First-principles data

compound  system  functional  remark  result
bare Mo(110)  surface Mo atom (bonded to 10 Mo, and to C and O of the adsorbate; 0.1 Å above the adsorbate-free surface's top heavy atom) beside intact adsorbed acetone, coverage 0.89 per nm²  r2SCAN ΔSCF on r2SCAN+rVV10 geometries  -  Mo 3d5/2 binding energy (referenced to the Fermi level, calibrated to one measured line) 227.84 eV; E_B(Mo 3d5/2) − E_B(substrate Mo 3d5/2) -0.06 eV; ΔBE_initial(Mo 3d5/2) vs. substrate peak 0.08 eV; final-state (screening) contribution to the Mo 3d5/2 binding energy shift from the substrate line -0.14 eV
am-HfO2 with a surface OH concentration of 6.7 per nm²  Mo atom (in ClMoO2; bonded to 2 O and Cl, and to 2 O of the surface) of the adsorbed product of the step O-H* + MoO2Cl2 → O-MoO2Cl* + HCl, coverage 0.84 per nm²  PBEsol ΔSCF on r2SCAN+rVV10 geometries  its lab check passed, but had no case like this; one small patch, and a learned potential made the glass; its calibration, in a metal, may not carry over; the product may have lower forms; less sure, as electrons probably drifted into a level that the hole pulls down; functionals disagree widely; less sure for a transition metal in a compound  Mo 3d5/2 BE (vs. E_vac of the adsorbate-free surface, one-point calibration to experiment) 236.44 eV